## bare (111) face of copper, (2,4-dimethylpentadienyl)(ethylcyclopentadienyl)ruthenium adsorbed on a full inhibitor layer of butanethiol (bound by BuSH → C4H9S* + ½ H2; 6.1 per nm²), less one molecule per cell,, 1.48 nm² surface unit cell
r²SCAN+rVV10 results
d$_{min}$(H_molecule–H_inhibitor): 2.28 angstrom
z-position of the precursor Ru relative to the top heavy atom of the undisturbed layer: 2.4 angstrom
net molecular charge in the adsorbed state (Bader partitioning): 0.01 e

## hydroxylated ($\bar{1}$11) surface of monoclinic HfO$_2$ with terminal and bridging OH coverages of 2.3 and 2.3 nm⁻², respectively, MoO2Cl2 adsorbed on a full inhibitor layer of aniline (bound by aniline + OH* → C6H6N* + H2O; 4.6 per nm²), less one molecule per cell,, 1.31 nm² surface unit cell
r²SCAN+rVV10 results
shortest O–Hf distance between the molecule and the surface (O in the molecule, Hf in the surface): 2.20 angstrom
shortest Mo–O distance between the molecule and the surface (Mo in the molecule, O in the surface): 2.23 angstrom
z-position of the precursor Mo relative to the top heavy atom of the undisturbed layer: -2.2 angstrom
net molecular charge in the adsorbed state (Bader partitioning): -0.23 e

## a-SiO$_2$ slab with 4.1 surface OH per nm², reaction [C2H3O2]* + Mo(MeCp)(CO)2(NO) → [C2H3O2]Mo(MeCp)(CO)(NO)* + CO (Mo(MeCp)(CO)2(NO) = dicarbonyl(methylcyclopentadienyl)(nitrosyl)molybdenum) at a full inhibitor layer of acetic acid (bound by AcOH + OH* → C2H3O2* + H2O; 3.4 per nm²), less one molecule per cell,, 1.45 nm² supercell, gas pressure 10 Pa
transition-state theory on optB88-vdW//r²SCAN+rVV10 results
remark: not checked against measurements; from a constrained structure, not a true saddle; one patch of a glass that a learned potential made; the separated products may be too high; the slab has a lower form; with estimated vibrations
log10(net TOF / s⁻¹) at 150 °C, without competing reactions: -9.3
log10(net TOF / s⁻¹) at 250 °C, without competing reactions: -7.8
log10(net TOF / s⁻¹) at 350 °C, without competing reactions: -6.7

## amorphous WO$_3$ with 4.1 OH/nm² (model of the native oxide on W), reaction [C4H9O3P]H* + Hf(NMe2)4 → [C4H9O3P]Hf(NMe2)3* + HNMe2 (Hf(NMe2)4 = tetrakis(dimethylamido)hafnium) at a full inhibitor layer of butylphosphonic acid (bound by BuPO3H2 + OH* → PC4H10O3* + H2O; 1.4 per nm²), less one molecule per cell,, 1.46 nm² surface unit cell
rev-vdW-DF2//r²SCAN+rVV10 results
remark: not checked against measurements; may be too low, as electrons probably enter the slab's coarsely sampled conduction band; one patch of a glass that a learned potential made
E(adsorbed products) − E(separated reactants): -2.64 eV
ΔE$_r$ for non-interacting reactants going to non-interacting products: -1.64 eV

## bare (110) face of molybdenum, H2 adsorbed on a full inhibitor layer of 2,2,6,6-tetramethyl-3,5-heptanedione (enol) (bound by Hthd → C11H19O2* + ½ H2; 1.3 per nm²), 1.54 nm² supercell, gas pressure 10 Pa
transition-state theory on r²SCAN+rVV10 results
remark: this method missed its lab check on layers' densities and losses; a bond of the adsorbed molecule is much longer than in the gas
log10 of the equilibrium fractional coverage by the intact molecule at 250 °C, ignoring reactions: -5.0

## bare TiN(100), reaction HfCl4 → HfCl3* + Cl* at a full inhibitor layer of pyridine (bound by pyridine → C5H4N* + ½ H2; 4.5 per nm²), 1.78 nm² cell, gas at 10 Pa
transition-state theory on r²SCAN+rVV10 results
remark: not checked against measurements; from a constrained structure, not a true saddle; other bonds change too; the inhibitors move aside, over an unknown barrier; the top may be a constrained point on the way into the layer; the top may be too high; with estimated vibrations
log10 of the attempt frequency for reaction from the adsorbed state in s⁻¹ at 250 °C: 12.0
decadic logarithm of the rate coefficient in s⁻¹ for reaction out of the adsorbed state at 250 °C: -1.9
decadic logarithm of the reverse reaction rate constant, k in s⁻¹, at 250 °C: 1.3
log10 of the site-normalized forward reaction rate in s⁻¹ at 250 °C, treating the reaction as irreversible: -11.5

## amorphous MoO$_3$ with an OH density of 4.1 nm⁻², as a model of native Mo oxide, MoO2Cl2 adsorbed on a full inhibitor layer of acetic acid (bound by AcOH + OH* → C2H3O2* + H2O; 4.1 per nm²), 1.46 nm² surface unit cell
transition-state theory on r²SCAN+rVV10 results
remark: not checked against measurements; a structure isn't fully relaxed; one patch of a glass that a learned potential made; the reference layer relaxed to a lower form; with estimated vibrations
Arrhenius desorption activation energy of the intact molecule at 400 °C: 0.74 eV
lg(A/s⁻¹) for desorption of the undissociated molecule, T = 400 °C: 18.1
250 °C rate constant for desorption as the intact molecule, as log10(k/s⁻¹): 11.0
400 °C rate constant for desorption as the intact molecule, as log10(k/s⁻¹): 12.6

## bare Ru(0001), reaction RuO4 → RuO3* + O* at a full inhibitor layer of 1-octanethiol (bound by OctSH → C8H17S* + ½ H2; 5.7 per nm²), less one molecule per cell,, 1.57 nm² cell
r²SCAN+rVV10 results
remark: not checked against measurements; from a constrained structure, not a true saddle; the reference layer relaxed to a lower form
ΔE$_{TS}$ (vs. separated reactants): -4.28 eV
shift of the transition-state energy by the inhibitor, inhibited less uninhibited surface, each at its best site: 0.99 eV